## Ba1 Ir1 Zr1 [P4/nmm]
BLYP results
remark: doubtful: it relaxed to a cell whose proportions differ from the given one's by over 8%
density of states within about 0.2 eV of the Fermi level: 0.959 states/eV per atom